DFT-HSE06 gives the (110) surface of NiVO4 (space group C2/c) (4.5 Å film) an electron affinity of 6.55 eV.

HISS gives Co substituting for Si in In2Si2O7 (space group Fd-3m) (1 in 8) a calculated gap between filled and empty levels of 3.610 eV, a net spin moment of the cell of 1 μB and a largest spin moment on one atom of 1.038 μB.

r2SCAN+rVV10 gives monoclinic Sn2PtS6 (space group C2/m) a calculated smallest direct gap of 1.737 eV.

DFT (LDA) gives tetragonal UCuSb2(1 0 0) (space group P4/nmm) (4.3 Å film) a work function of 4.69 eV.